Computed values

Q: What does rVV10 give for Sn₂HfS₄Se₂ in Cm, #8 (-1.2% (001) biaxial strain) (remark: without LO-TO splitting)?
A: The maximum zone-center phonon frequency (no LO-TO splitting) is 313 cm⁻¹.

Q: What does PBEsol give for Zn₃NaKO₄ in Cm, #8?
A: The bulk modulus B is 82 GPa.

Q: What does r2SCAN+SOC give for CuTiZr in I4mm, #107?
A: The average DOS within approximately ±0.2 eV of the Fermi level is 0.563 states/eV per atom and the average electron speed at the Fermi level is 3.443 10⁵ m/s.

Task: estimate the PBEsol result for CdKSbBr₆ in P312, #149.
Answer: mean atomic volume 35 Å³ per atom

Q: What does r2SCAN+D3(BJ) give for ZnHgCdMgTe₄ in Pm, #6?
A: The calculated band-gap energy is 1.2 eV.

Task: estimate the r2SCAN result for Zn₂HgBeS₄ in R3m, #160 (-1.5% [11̄00] uniaxial strain).
Answer: average lateral strain 0.447 %

Q: What does r2SCAN give for Sr₄GeSn in R3̄m, #166?
A: The calculated band-gap energy is 0.6 eV.

Q: What does PBEsol give for ZrHfC in Pmn2₁, #31?
A: The isotropic aggregate VP is 5.564 km/s, the polycrystalline transverse sound velocity is 3.091 km/s and the ΘD (elastic) is 403.8 K.